{"formula": "ZrZn2O4", "sg": "Pc, No. 7", "xc": "PET-MAD, harmonic, on a structure that the potential relaxed and DFT didn't", "lowest Γ-point optical phonon frequency from a machine-learned potential (negative if imaginary) [cm⁻¹]": 43, "ω_max(Γ) (MLIP, no LO-TO splitting) [cm⁻¹]": 760, "minimum phonon frequency over cell-doubling q-points with a machine-learned interatomic potential (negative values denote imaginary frequencies) [cm⁻¹]": 20, "frequency of the most unstable phonon mode with a machine-learned interatomic potential (negative, or 0 if all modes are stable) [cm⁻¹]": 0, "highest phonon frequency from a machine-learned interatomic potential [cm⁻¹]": 760, "average vibrational frequency calculated with a machine-learned force field [cm⁻¹]": 342}
{"formula": "Ga2O5Se", "sg": "P-1, No. 2", "xc": "r2SCAN+rVV10", "E_f [eV/atom]": -1.62}
{"formula": "CuC5", "sg": "Cmmm, No. 65", "xc": "r2SCAN+rVV10", "cell volume per atom [Å³/atom]": 13.3}
{"formula": "Sn3Si3Bi", "sg": "P2_1/c, No. 14", "xc": "r2SCAN", "E_f [eV/atom]": 0.07}
{"formula": "Ag2CuPO4", "sg": "P21/m", "xc": "r2SCAN+rVV10", "cell volume per atom [Å³/atom]": 12.5}
{"formula": "Sn2CoO2F3", "sg": "P2_1/c, No. 14", "xc": "r2SCAN+U+rVV10", "cell volume per atom [Å³/atom]": 14.5}
{"formula": "Mo7B2", "sg": "Pmmn, No. 59", "xc": "r2SCAN", "cell volume per atom [Å³/atom]": 13.3}
{"formula": "TiPtEuTe5", "sg": "Cm, No. 8", "xc": "r2SCAN", "remark": "the magnetic order is undecided", "magnetization M [μB per atom]": 0.88}